* amorphous SiO2 with 4.1 OH per nm², band of the bend of OH bonded to Si (mixed with the motion of the slab's own bonds; the 3rd highest in wavenumber of 3 such; one mode per cell) at the reacting site before the step O-H* + SiMe3(OEt) → O-SiMe2(OEt)* + CH4, 1.5 nm² cell: r²SCAN+rVV10 (remark: such values missed their lab check in r2SCAN+rVV10; one small patch, and a learned potential made the glass; less sure, as it couples to atoms that were held) vibrational frequency in the harmonic approximation 832 cm^-1